Simulation summary

TiO<sub>2</sub> in the rutile structure with Sc on 1 of the Ti sites and Li on 1 of the interstitial sites in 8 formula units, energetically most favorable arrangement found, no external stress, P1 space group, axes of the rutile parent cell with a ≤ b, single-domain fixed-cell response at 0 K | r2SCAN+rVV10 with PBEsol's Born charges and ε∞ (remark: this method missed its lab check; functionals disagree on whether it's polar; the cell is polar, so this may be a frozen ferroelectric's response; undoped rutile TiO2 comes out much too soft) | average static permittivity ⟨ε<sub>s</sub>⟩: 155 | a-axis static dielectric constant: 140 | static permittivity in the b direction: 184 | c-axis static dielectric constant: 140
polar orthorhombic (Pca21) HfO<sub>2</sub>, (011) thin film under -2% biaxial strain | r²SCAN (remark: not checked against measurements) | average clamped static dielectric constant: 20.4 | static dielectric constant normal to the film at fixed strain: 22.3 | orientationally averaged ε<sub>∞</sub>: 4.73 | ε<sub>aa</sub>(0) at fixed strain, a being the long axis: 17.9 | static dielectric constant along b at fixed strain: 22.7 | ε<sub>33</sub>^S (static, polar axis c): 20.8
vacancy-compensated Sr-doped HfO<sub>2</sub> (monoclinic, P21/c) with 3.12% Sr on cation sites and 1.56% vacancies on O sites, in-plane lattice fixed to the polar phase's (111) plane at 0% biaxial strain, most stable orientation of this phase, one Hf<sub>31</sub>SrO<sub>63</sub> special quasirandom structure | r²SCAN (remark: not checked against measurements; the monoclinic phase is strongly distorted) | average clamped static dielectric constant: 25.6 | ε<sub>zz</sub>(0) at fixed strain, z along the film normal, long axis ≈55° and twofold axis ≈55° from z, z within its acute angle: 20.6 | orientationally averaged ε<sub>∞</sub>: 4.48 | smallest principal value of ε<sub>r</sub>^S (static): 15.7 | intermediate principal static dielectric constant at constant strain: 22.9 | largest principal static dielectric constant at fixed strain: 38.2
perovskite SrTiO3 with 4 La for Sr and 4 Sc for Ti in 8 formula units, one quasi-random cell, stress-free, space group P1, pseudocubic axes a ≤ b ≤ c, single domain at 0 K and fixed strain | DFT-LDA (remark: the same calculation in r2SCAN+rVV10 missed its lab check; the cell is polar, so this may be a frozen ferroelectric's response; omits the quantum motion that keeps real SrTiO3 non-polar) | average static permittivity ⟨ε<sub>s</sub>⟩: 58.6 | a-axis static dielectric constant: 56.1 | static permittivity in the b direction: 68.7 | c-axis static dielectric constant: 51.1
vacancy-compensated Y-doped HfO<sub>2</sub> (monoclinic, P21/c) with 6.25% Y on cation sites and 1.56% vacancies on O sites, in-plane lattice fixed to the polar phase's (001) plane at -3% biaxial strain, most stable orientation of this phase, one Hf<sub>30</sub>Y<sub>2</sub>O<sub>63</sub> special quasirandom structure | r²SCAN (remark: not checked against measurements) | average clamped static dielectric constant: 16.5 | out-of-plane static dielectric constant (constant strain, long axis parallel to the film normal, twofold axis perpendicular to it): 14.6 | orientationally averaged ε<sub>∞</sub>: 4.54 | smallest principal value of ε<sub>r</sub>^S (static): 14.2 | intermediate principal static dielectric constant at constant strain: 17.2 | largest principal static dielectric constant at fixed strain: 18.2
cerium-doped tetragonal-phase HfO<sub>2</sub> (P42/nmc), doping level 6.25% of cation sites, in-plane lattice fixed to the polar phase's (001) plane at 0% biaxial strain, most stable orientation of this phase, one Hf<sub>30</sub>Ce<sub>2</sub>O<sub>64</sub> special quasirandom structure | DFT-LDA (remark: the same calculation in r2SCAN+rVV10 missed its lab check; functionals disagree widely) | average clamped static dielectric constant: 63.3 | static permittivity normal to the film at fixed strain, with its fourfold axis in the film's plane: 84.0 | smallest principal value of ε<sub>r</sub>^S (static): 19.3 | intermediate principal static dielectric constant at constant strain: 83.2 | largest principal static dielectric constant at fixed strain: 87.5
tetragonal P42/nmc Hf<sub>0.5</sub>Zr<sub>0.5</sub>O<sub>2</sub> with Fe substituting 18.8% of the cation sites and charge-compensating vacancies on 4.69% of the O sites, 0 GPa, Hf<sub>13</sub>Zr<sub>13</sub>Fe<sub>6</sub>O<sub>61</sub> quasirandom supercell, single configuration | HSE (remark: the same calculation in r2SCAN+rVV10 missed its lab check; the tetragonal cell is distorted, and is tetragonal only on average) | average clamped static dielectric constant: 28.2 | smallest principal value of ε<sub>r</sub>^S (static): 21.5 | intermediate principal static dielectric constant at constant strain: 27.9 | largest principal static dielectric constant at fixed strain: 35.2
monoclinic (P21/c) HfO2 with La on 6.25% of the cation sites and compensating vacancies on 1.56% of the O sites, clamped to the polar phase's (001) plane at -3% biaxial strain, in its own lowest orientation, one quasi-random Hf30La2O63 cell | r2SCAN+rVV10 (remark: not checked against measurements) | average clamped static dielectric constant: 17.2 | out-of-plane static dielectric constant (constant strain, long axis parallel to the film normal, twofold axis perpendicular to it): 15.6 | orientationally averaged ε<sub>∞</sub>: 4.64 | smallest principal value of ε<sub>r</sub>^S (static): 15.1 | intermediate principal static dielectric constant at constant strain: 17.8 | largest principal static dielectric constant at fixed strain: 18.6